Computed values

We ran PBEsol on r²SCAN geometries on Hf diffusion by exchange with a vacancy in titanium diboride (TiB2) [P6/mmm] (on Ti's site, paired with a vacancy of Ti, rich limits set by the pure elements or spontaneous vacancies, ignoring other compounds) (remark: the same calculation in r2SCAN missed its lab check; may not be converged with the cell's size; diffusion in real samples may be far faster) and found that its diffusion activation energy at the equilibrium vacancy concentration under Ti-rich conditions is 12.28 eV and its diffusion activation energy at the equilibrium vacancy concentration under B-rich conditions is 8.89 eV.

When a Nb–In defect pair (Nb(Hf)–In(Hf)) in monoclinic hafnium oxide [P21/c] (charge 0, atom: Nb with 7 O at 1.88 to 2.27 Å, part of the defect) is calculated with PBEsol ΔSCF on r²SCAN geometries (remark: such values missed their lab check, which had only other elements), the Nb 3d core-level shift with respect to Nb_Hf in the +1 charge state is -0.31 eV.

We ran DFT-HSE06 on self-trapped holes (a peroxide at charge +2) in amorphous In-Ga-Zn oxide (In:Ga:Zn = 2:1:2) (on atoms within a few Å of an O site at the top of the valence band, originally bonded to Zn at 1.91 Å, Zn at 1.95 Å, In at 2.04 Å, Zn at 2.22 Å) (remark: a learned potential made the glass; not checked against measurements, and a related check on crystals missed; a single hole may be bound too weakly; one site in one model) and found that its (2+/1+) CTL below the CBM is 1.28 eV and its (2+/1+) CTL above the VBM is 1.10 eV.

When a HfS2 monolayer on a polar single-layer CuBiP2S6 substrate (√3×√3 on 1×1 cells, rotated by 30°, the polar layer strained to fit, as the polar layer's dipole switches from away from HfS2 to toward it) is calculated with rev-vdW-DF2 (remark: not checked against measurements), the energy change per unit area is -1.05 meV/Å², the shift of the electrostatic potential in the vacuum above relative to that in the vacuum below is 0.608 V, the shift in VB offset, HfS2 VB top minus polar-layer VB top is -0.314 eV, the variation of the conduction band offset (CBO), taken as HfS2 minus the polar layer is -0.299 eV and the Δ[⟨φ⟩(HfS2 atoms) − ⟨φ⟩(polar-layer atoms)] is 0.342 V.

We ran DFT-r2SCAN on a Zn atom (bonded to 5 O; 3.35 Å from the defect) at an O vacancy (charge 0; the missing O was bonded to 1 In, 1 Ga and 1 Zn; nearest metals Ga at 1.4 Å, Zn at 1.6 Å, In at 2.1 Å, Zn at 3.3 Å and Zn at 3.4 Å) in amorphous indium gallium zinc oxide with an atomic ratio of In:Ga:Zn = 5:1:3 (remark: not checked against measurements; a learned potential made the glass; with the core hole its sign may differ) and found that its initial-state chemical shift of the Zn 1s binding energy from its mean in the defect-free film is -0.13 eV and its Zn 1s binding energy shift without final-state effects, relative to the same atom in the absence of the defect is -0.09 eV.

We ran DFT-r2SCAN on Pd replacing C in titanium carbide (TiC) [Fm-3m] and found that its partial charge on palladium from Bader analysis is -0.90 e, its local magnetic moment on Pd is 0 Bohr magnetons, its relaxation volume is 14.6 Å^3, its minimum Pd-Ti distance is 2.39 angstrom and its minimum Pd-C distance is 3.07 angstrom.

We ran optB88-vdW//rev-vdW-DF2 on cyclo[C(CH3)CH(O)CHCHCH]* → cyclo[C(CH3)CH(O)CHCCH]* + H* on Ir(100) (remark: the same calculation in rev-vdW-DF2 missed its lab check) and found that its activation energy (E_a) relative to the adsorbed reactant state is 0.95 eV.

When H loss from adsorbed CHCCHCC to give CCCHCC* and H* on the Al/Co termination of CoAl(110) after preadsorption of 4.4 O atoms nm⁻² (0.91 nm² cell) is calculated with r²SCAN+rVV10//rev-vdW-DF2 (remark: the same calculation in rev-vdW-DF2 missed its lab check on clean surfaces' barriers; counts from the reactant's rearranged layer; the slab's lower magnetic state isn't used), the E_TS(covered) − E_TS(clean), both relative to the gas phase is 0.02 eV.

When an As atom (bonded to 3 H, and to Ga of the surface) of intact adsorbed AsH3 on pristine In0.5Ga0.5As(110) (coverage 0.69 per nm²) is calculated with PBEsol ΔSCF on r²SCAN+rVV10 geometries (remark: not checked against measurements; the alloy is an ordered stand-in), the XPS chemical shift of As 3d5/2 vs. As bonded to 3 H in AsH3(g) is -1.08 eV.

When BH3* + F* → BH2* + HF* on Rh(111) (11.9 F/nm² precoverage) (1.01 nm² cell) is calculated with r²SCAN+rVV10//rev-vdW-DF2 (remark: the same calculation in rev-vdW-DF2 missed its lab check on clean surfaces' barriers; an adsorbed state may be short-lived; only an estimate, as no saddle converged; the slab's lower magnetic state isn't used), the reverse activation energy relative to the separately adsorbed products is 2.55 eV.

We ran DFT-r2SCAN on an added oxygen atom in amorphous Pd80Si20 (mean over cells) (remark: not checked against measurements; a learned potential made the glass) and found that its zero-point correction to the solution energy at the most stable site (from triplet O2 gas) is 0.02 eV, its zero-point correction to the activation energy of permeation (from triplet O2 gas) is 0.00 eV and its zero-point shift in the diffusion activation energy is -0.02 eV.

When a Li–N defect pair (Li(i)–N(O)) in beta-gallium oxide (charge 0, on the O site with 4 Ga at 1.87 to 2.07 Å, atom: Ga with 5 O at 1.89 to 2.20 Å, 1 N at 1.91 Å and 1 Li at 2.30 Å, 1.9 Å from the defect) is calculated with r²SCAN ΔSCF (remark: such values missed their lab check, which had only other elements), the Ga 2p BE shift referenced to the same crystallographic site in the pristine host is -0.15 eV, the Ga 2p XPS chemical shift vs. the mean of all gallium sites in the defect-free crystal is -0.19 eV, the initial-state term of ΔE_B(Ga 2p) (defective minus perfect crystal, same site) is 0.04 eV and the core-hole screening component of the gallium 2p XPS chemical shift vs. the same crystallographic site in the defect-free crystal is -0.19 eV.

We ran rev-vdW-DF2 on H2O/Mo(110) with 2.3 acac nm⁻² preadsorbed (1.75 nm² cell, acac: acetylacetonate) (remark: the layer has a lower arrangement that the search missed) and found that its smallest bond length between O of the adsorbate and Mo of the surface is 2.32 angstrom and its r_max(O–H), adsorbate-internal bonds is 1.01 angstrom.

When a vacancy–S defect pair (v(N)–S(N)) in wurtzite aluminum nitride [P63mc] (charge +1, spin 1/2, about C1 symmetry, nucleus: Al with 3 N at 1.88 to 1.90 Å, 2.67 Å from the atom with the most spin) is calculated with DD-PBE0 on HSE06 geometries, the quadrupole coupling constant C_Q(²⁷Al) is 9.57 MHz and the atomic spin population (Voronoi partitioning) is 0.138 electrons.

We ran DFT-r2SCAN on a freestanding 0.65-nm-diameter nanowire oriented along the [10-10] direction of Pt2Al3 [P-3m1] (15 atoms per repeat, as Al9Pt6, 300 K, current along the wire, by projection on atomic spheres) (remark: partly reconstructed from the ideal cut; very sensitive to the Fermi level) and found that its fraction of the ballistic conductance carried by undercoordinated atoms is 99.0 %.

When an As–Al defect pair (As(Si)–Al(Si)) in low quartz (silica) (in its lowest form at each charge) is calculated with HSEsol (remark: not checked against measurements), the defect relaxation volume for q = 0 is 3.8 Å^3, the slope of the defect formation energy versus biaxial strain in the (001) plane (tensile positive) for charge state 0 is -13 meV/%, the minimum ∂E_form/∂ε over orientations, uniaxial tension along [100] with lateral relaxation, charge state 0 is -20 meV/% and the dE_f/dε for uniaxial stress ∥ [100] (ε > 0 in tension, q = 0, max. over orientations) is 14 meV/%.

When an O atom (bonded to 2 Ga and 2 Zn; 3.84 Å from the defect) at an O vacancy with one H 2.6 Å away (charge -1; as H on metal; the missing O was bonded to 2 In and 2 Zn; the metals nearest to the vacant site are In at 1.6 Å, In at 2.0 Å, Zn at 2.2 Å, Zn at 2.3 Å and Ga at 3.4 Å) in a-InGaZnO4 (low density, 5.24 g/cc) is calculated with LAK on r²SCAN geometries (remark: such values missed their lab check; a learned potential made the glass; metals trap two of the electrons, and in HSE06 such forms are almost never as stable as charge +1), the ¹⁷O NMR quadrupolar coupling parameter C_Q is 3.53 MHz.

We ran PBEsol on HSE06 geometries on a Ga–C defect pair (Ga(Al)–C(Al)) in α-alumina (charge 0, spin 1/2, about C1 symmetry) (remark: this charge is never the stable one) and found that its summed spin population Σρ(Al) is 0.06 electrons, its summed spin population Σρ(C) is 0.61 electrons, its summed spin population Σρ(Ga) is 0.01 electrons and its summed spin population Σρ(O) is 0.32 electrons.

When silver at the coincidence-lattice interface of molybdenum (110) with the (0001) face of β-phase Si3N4 (substituting on the most compressed Mo site, one solute atom per 1.05 nm², matched at 15:2 surface cells, rotated by 19.5°, Si3N4 strained by 3.6% and 1.5%) is calculated with DFT-r2SCAN (remark: not checked against measurements; an idealized interface, with no sites tried inside the Si3N4), the energy of the segregated solute minus that of the solute on a substitutional site in bulk Mo is 0.07 eV.

When interstitially incorporated C close to where the Al2O3 film meets the 4H-SiC(0001) substrate (1.7 Å into the amorphous Al2O3 from interface 2, the C face, (000-1), of 4H-SiC against Al2O3, bonded to 1 Al + 2 O at charge 0, bonded to 2 Al + 1 O at charge -4) is calculated with DFT-HSE06 (remark: one site in one model; one charge is only metastable; the glass itself may hold the carrier; includes a wider rearrangement of the stack; involves a charge that breaks a bond of the interface's own; the defect moves or rebonds away from this site; not converged with the cell's size; this method missed its lab check; includes rebonding), the E_opt(-3 → -2) above E_V of 4H-SiC is 0.50 eV, the ionic relaxation energy in charge state -2 after a vertical transition from charge state -3 is 2.71 eV and the ΔQ between the relaxed geometries of charge states -2 and -3 is 16.8 amu^½ Å.

We ran HSE06 on r²SCAN geometries on an H atom (of a hydroxyl; nearest O at 1.006 and 1.62 Å; its O has Zn at 2.00 Å (which has 4 O), Zn at 2.01 Å (4 O), In at 2.24 Å (3 O)) at interstitial H (charge -1; as a hydroxyl; nearest metals Zn at 2.3 Å, Zn at 2.4 Å, Zn at 2.4 Å, In at 2.7 Å and Zn at 2.8 Å) in amorphous In-Zn-O with In:Zn = 1:3 (remark: such values missed their lab check, which had only other elements; a learned potential made the glass; it may ionize in a larger cell; metals trap two of the electrons, and in HSE06 such forms are almost never as stable as charge +1; includes a lasting rearrangement of the glass) and found that its NQCC C_Q for ²H is 0.176 MHz and its η (EFG) is 0.04.

When an O atom (bonded to 2 Si of the surface) of reacted H2O2 (split into H2O (with no bond to the surface) and O (on Si)) on (111) face of silicon whose topmost atoms each carry a single chlorine atom (coverage 0.87 per nm²) is calculated with r²SCAN on r²SCAN+rVV10 geometries (remark: other products may be lower), the ground-state q_Bader(O) is -1.64 e, the O Bader charge (core-hole state, incl. hole charge) is -0.97 e and the Bader electrons gained by the adsorbate upon core-hole creation (overestimates the charge transfer) is 0.32.

When the aqueous cleavage of the Sn-O bond of Sn(OH)3-OSn(OH)3 (a cluster model of SnO2) by H3PO4 (1 further explicit water, etchant at 1 mol/L, a path on which the metal first binds the new group) is calculated with PBE0-D3(BJ)/SMD//B3LYP-D4 (remark: this method missed its lab check; in ωB97M-V/SMD it lies below a neighboring minimum, so is no barrier from that side; includes the metal's uptake of water; the metal may hold too few waters; forms with a further bridge, which can be much lower, were left out), the Gibbs free energy of the first transition state (Sn-O bond formation) relative to the separated reactants at 25 °C is -31.9 kJ mol⁻¹ and the free energy of the third transition state (Sn-O bond breaking) with respect to the isolated reactants at 25 °C is -31.1 kJ mol⁻¹.

When an intermediate of the gas-phase silylation Ir(cod)Cp + SiH4 → Ir(SiH3)(cod) + CpH (singlet, whose only reacting bonds are the old Ir-C and the new Ir-Si; cod: 1,5-cyclooctadiene) is calculated with ωB97X-D3(BJ), the length of the Ir–C bond that is cleaved in the reaction is 2.18 angstrom, the Mayer bond order for the iridium–carbon bond that undergoes cleavage in the reaction is 1.11, the length of the H–Si bond that is cleaved in the reaction is 2.38 angstrom, the Mayer bond order for the hydrogen–silicon bond that undergoes cleavage in the reaction is 0.12, the separation of the iridium and silicon atoms between which the reaction forms a bond is 2.32 angstrom and the Mayer bond order of the Ir–Si bond formed in the reaction is 1.03.